DFT results

hybrid DFT (HSE06) run on zinc-blende ZnS, vacancy–oxygen complex (VS–OS), in the most stable geometry along its diffusion pathway (remark: a rival form or path lies close; not checked against measurements) finished: lowest principal value of the elastic dipole (positive if it expands the crystal) (charge 0) = -20.2 eV, middle principal value of the elastic dipole (positive if it expands the crystal) (charge 0) = -20.0 eV, highest principal value of the elastic dipole (positive if it expands the crystal) (charge 0) = -11.6 eV
HSE06 on r²SCAN+rVV10 geometries run on zb-GaN:Yb with Yb on 33.3% of cation sites, cell and ions relaxed to zero stress, single Ga₃₂Yb₁₆N₄₈ SQS cell (remark: not checked against measurements) finished: energy relative to the wurtzite phase = 72.5 meV per formula unit